DFT results

* tetragonal La1 Nb1 O8 Si2(100) surface in I-4m2, No. 119, 3.4 Å thick: DFT-PBEsol surface energy γ 0.83 J/m2
* B2 CoAl in Pm-3m, (110) surface, 6.0 Å film: DFT-PBE (remark: doubtful: it includes the strain energy of another functional's geometry) surface energy γ 2.16 J/m2